Simulation summary

| Compound | Space group | Case | Theory | Result |
|---|---|---|---|---|
| PbSiSb2 | R3m | on the lattice of PbSiBi2 | PBE | calculated band gap 0.00 eV |
| ordered Ca0.5Ba0.5S | R-3m, #166 | - | rSCAN | volume 28.0 Å³ per atom |